r2SCAN run on BaPt2SnBi in P2_1/m finished: ωp,mid/ωp,max (principal values) = 0.90, solar absorption efficiency of a flat surface = 42 %, daylight transmittance at a film thickness of 10 nm = 35 %, plasmonic figure of merit −ε′/ε″ at 633 nm = 0.28, optical reflectance for 633 nm light = 57 %, polarised reflectance contrast ΔR at 633 nm = 13 points